{"compound": "wurtzite-type AlN with calcium substituted on 8.33% and zirconium on 8.33% of the cation sites", "system": "(0001)-oriented film at -2% biaxial strain, single Al40Ca4Zr4N48 special quasirandom structure", "method": "DFT-PBEsol", "remark": "the same calculation in HSE06 missed its lab check", "theoretical band gap E_g (counting any defect levels) [eV]": 2.3}
{"compound": "gaseous Ir(C4H6)", "system": "name: (butadiene)iridium", "method": "binary-encounter-Bethe (BEB) theory on Hartree-Fock orbitals with an ωB97M-V threshold", "remark": "not checked against measurements; Hartree-Fock's electronic state may differ from DFT's", "Maxwellian electron-impact ionization rate coefficient at T_e = 2 eV [m³/s]": 1.3e-15, "Maxwellian electron-impact ionization rate coefficient at T_e = 3 eV [m³/s]": 6.5e-15, "Maxwellian electron-impact ionization rate coefficient at T_e = 5 eV [m³/s]": 3.1e-14, "Maxwellian electron-impact ionization rate coefficient at T_e = 10 eV [m³/s]": 1.3e-13}
{"compound": "a-In–Ga–Zn–O with cation ratio In:Ga:Zn = 1:2:1", "system": "Ga atom (bonded to 4 O; 3.51 Å from the defect) at an O vacancy (charge 0; the missing O was bonded to 1 In, 1 Ga and 1 Zn; nearest metals Ga at 1.6 Å, Zn at 1.8 Å, In at 2.0 Å, Zn at 3.4 Å and Ga at 3.5 Å)", "method": "LAK on r²SCAN geometries", "remark": "such values missed their lab check; a learned potential made the glass", "quadrupole interaction constant C_Q of the ⁷¹Ga nucleus [MHz]": 7.1}
{"compound": "an isolated pair of neutral Tc and Ru atoms", "system": "lowest electronic state found, spin-unrestricted", "method": "scalar-relativistic MP2", "remark": "unlike r2SCAN's", "2M_S at R = 0.45 Å": 3, "2M_S at R = 0.7 Å": 3, "2M_S at R = 1.4 Å": 3, "2M_S at R = 1.5 Å": 3}
{"compound": "bond scission in a free InH2(OH) molecule to form InH2 and OH", "method": "CCSD(T)//ωB97X-D3(BJ)", "remark": "not checked against measurements", "bond cleavage energy at 0 K [eV]": 3.99}
{"compound": "W(110) (clean surface)", "system": "reaction Hf(OiPr)4 → C12H27HfO4* + H* (by C-H scission; Hf(OiPr)4 = tetraisopropoxohafnium) at a full inhibitor layer of butanethiol (bound by BuSH → C4H9* + S* + ½ H2; 2.7 per nm²), less one molecule per cell,, 10 Pa gas pressure, 1.48 nm² cell", "method": "transition-state theory on r²SCAN+rVV10", "remark": "not checked against measurements; a higher saddle may lie on the way; an unconfirmed saddle; the inhibitors move aside, over an unknown barrier; with estimated vibrations", "Arrhenius activation energy of the reaction from the adsorbed state at 250 °C [eV]": 1.12, "base-10 logarithm of the Arrhenius A factor for reaction from the adsorbed precursor state in s⁻¹ at 250 °C": 12.4, "log10 of the forward rate constant from the adsorbed state (s⁻¹) at 250 °C": 1.6, "log10 of the probability of reaction per gas-surface collision at 250 °C": -0.3}
{"compound": "gaseous GaH(NMe2)2", "system": "name: bis(dimethylamido)hydridogallium", "method": "B2GP-PLYP-D3(BJ)//ωB97X-D3(BJ)", "remark": "not checked against measurements; the ion is at best metastable", "adiabatic electron affinity [eV]": -0.10, "VDE (anion) [eV]": 1.08}
{"compound": "amorphous-phase InGaZnO4", "system": "19 non-hydroxyl O atoms (those within 4 Å of the defect) at an O vacancy holding two H (charge +2; as one H on metal and a hydroxyl; the missing O was bonded to 3 In and 1 Zn; nearest metals Zn at 1.7 Å, In at 2.2 Å, In at 2.3 Å, In at 2.5 Å and Zn at 3.0 Å)", "method": "DFT-r2SCAN", "remark": "not checked against measurements; a learned potential made the glass; without the cell's charged background, about 0.2 eV higher per unit of positive charge", "mean initial-state chemical shift in O 1s binding energy with respect to the same sites in the defect-free host [eV]": 0.18}